Computed values

## interstitial hydrogen close to the interface of SiO2 with the (11-20) face of 4H-SiC, site in a-SiO2 at 4.3 Å from interface no. 1, bound to 1 O in the +1 state and to 1 Si in the -1 state
DFT-HSE06 results
remark: one site in one model; a metastable level; its rebonding leaves an atom further out short of a bond; the H stays a proton, with its electrons on the stack's own atoms; not converged with the cell's size; this method missed its lab check
Fermi level above the 4H-SiC VBM at which charge states +1 and 0 have equal formation energy: 2.71 eV
+1/0 defect level measured down from the conduction-band bottom of 4H-SiC: 0.43 eV
thermodynamic transition level ε(+1/0) relative to the valence band maximum of amorphous SiO2: 5.02 eV
trap depth below the conduction band of amorphous SiO2, +1/0 transition: 2.45 eV

## interstitial hydrogen close to the interface of Al2O3 with the (0001) face of 4H-SiC, 4.6 Å from interface 2 on the amorphous Al2O3 side, C face (000-1) of 4H-SiC, q = +1: 1 O bonds, q = -1: 1 O bonds
HISS results
remark: one site in one model; includes a wider rearrangement of the stack; involves a charge that breaks a bond of the interface's own; the H stays a proton, with its electrons on the stack's own atoms; not converged with the cell's size; its depth differs with its charge; the same calculation in HSE06 missed its lab check
Fermi level above the 4H-SiC VBM at which charge states +1 and -1 have equal formation energy: 1.03 eV